Computed values

At the PET-OMat-S (machine-learned potential) level, CaMgNi2In4 (space group Amm2, orthorhombic) shows an E_f of -0.3 eV/atom. At the DFT-PBEsol level, ScRhPtSn (space group I-4m2, tetragonal) shows a lowest Γ-point phonon frequency excluding acoustic modes (imaginary reported as negative) of 98.99 cm⁻¹.